First-principles data

triclinic lithium hydroselenide (space group P-1), lattice parameters set to InHSe values / HSE06+D3(BJ) / softest optical mode frequency at q = 0 (negative if unstable) -104.5 1/cm
rhombohedral AlCo2Fe2 (space group R-3m) / HISS / DOS within ~0.2 eV of E_F 0.296 states/eV per atom / spin polarization around the Fermi energy -17.24 % / largest local magnetic moment (spin contribution) 3.249 μB
L12 Pt3Ag (space group Pm-3m), +1% uniaxial strain along [110] / optB88-vdW (remark: doubtful) / DOS within ~0.2 eV of E_F 0.979 states/eV per atom
Sr2Ge (space group Fm-3m) / AM05 / K_0 29 GPa
orthorhombic BaNi2P4 / vdW-DF-cx / volume 18 Å³ per atom
PbCl4 (space group C2/c), at 3 GPa / rev-vdW-DF2 / softest optical mode frequency at q = 0 (negative if unstable) 40.90 1/cm
hexagonal AsC2SeV4 (space group P-6m2) / PET-MAD-S 1.6 (machine-learned potential) / formation energy per atom -0.6 eV/atom
CuPN2 (space group I-42d) / GGA-PBEsol / softest optical mode frequency at q = 0 (negative if unstable) 118.8 1/cm / κ_L along the c axis at room temperature 18.90 W/mK
tetragonal Ag5CdSr (space group I-4m2) / HSE (remark: doubtful: it includes the strain energy of another functional's geometry) / formation energy per atom -0.2 eV/atom
monoclinic BrCd3I2P (space group Pm) / r2SCAN+SOC / formation energy per atom -0.7 eV/atom
rhombohedral BiCd2O6Y (space group R3) / r²SCAN / volume 14 Å³ per atom
monoclinic CsNbRb2Se3Te (space group Cm) / GGA-PBEsol / formation energy per atom -1.0 eV/atom
rhombohedral Cl4PbSr (space group R-3m), superlattice, 2/2 stacking / GGA-PBEsol / formation energy per atom -1.9 eV/atom
Zr4Pt3NiGe4 (space group R3m) / GGA-PBEsol / K_0 156 GPa
monoclinic Ba2F8Si (space group C2/m) / r2SCAN+D3(BJ) (remark: without LO-TO splitting) / maximum zone-center phonon frequency (no LO-TO splitting) 792 1/cm
hexagonal molybdenum dinitride (space group P63/mmc), pressurized to 10 GPa / WC / computed band gap 1.1 eV
Sc4InAlN6 (space group Amm2) / GGA-PBEsol / softest optical mode frequency at q = 0 (negative if unstable) -85.92 1/cm
B2 rhodium aluminide (space group Pm-3m) / r²SCAN / λ_e-ph 0.115 / electronic mean free path ℓ at room temperature 59.44 nm
tetragonal zirconium orthogermanate (space group I41/amd), under biaxial strain of +1% in the (001) plane / HSE / computed smallest direct gap 6.290 eV
cubic NbRu4Sc (space group F-43m) / HSE / formation energy per atom -0.2 eV/atom
rhombohedral dibismuth triselenide, [11-20] axis strained uniaxially by +2.4% / rVV10 / energy relative to the unstrained structure 2.973 meV per atom / σ (uniaxial, tension positive) 1.315 GPa
tetragonal Au2BaGaZn (space group I-4m2) / GGA-PBEsol / DOS within ~0.2 eV of E_F 0.494 states/eV per atom / G_VRH 12.95 GPa / isotropic Young's modulus in the Voigt–Reuss–Hill (VRH) scheme 36.61 GPa / C11 93.84 GPa / C12 54.84 GPa / C13 64.29 GPa
Sc4As3S (space group Cmmm), -2% biaxial strain in the (001) plane / PET-MAD-S 1.6 (machine-learned potential) / energy relative to the unstrained structure 9.001 meV per atom / average of the two in-plane principal stresses (tension taken as positive) -3.773 GPa
tetragonal Hg2S4Si (space group I-42m) / OFR2 / volume 24 Å³ per atom
trigonal C5Ta2V2W (space group P3m1) / r²SCAN / DOS within ~0.2 eV of E_F 0.749 states/eV per atom
trigonal CsHgI6In (space group P312) / r²SCAN / crystallographic density D_x 4.483 g/cm3 / average nearest-neighbor distance 3.055 Å / a-axis length 7.647 Å / lattice constant c 8.850 Å / average of the 2 shortest interatomic distances from the I site 2.987 Å
monoclinic Ag3AuIn2 (space group Pm) / GGA-PBEsol / softest optical mode frequency at q = 0 (negative if unstable) 53.10 1/cm / λ_e-ph 0.350 / electronic mean free path ℓ at room temperature 13.46 nm
hexagonal HgSnYb (space group P63mc), under biaxial strain of +1% in the (0001) plane / optB86b-vdW (remark: doubtful) / DOS within ~0.2 eV of E_F 0.190 states/eV per atom
rhombohedral Al3O6Y (space group R-3) / r2SCAN+D3(BJ)-ATM / average high-frequency dielectric constant 3.236 / mean long-wavelength refractive index 1.799 / optical birefringence (extraordinary minus ordinary) -0.102
rhombohedral CsO8RbSe2Sr (space group R3m) / HSE / computed band gap 6.1 eV
PbO (space group Pnma) / rVV10 / softest optical mode frequency at q = 0 (negative if unstable) 16.00 1/cm
tetragonal Ba2O6ScTa (space group P4/mmm) / SOGGA (remark: without LO-TO splitting) / maximum zone-center phonon frequency (no LO-TO splitting) 794 1/cm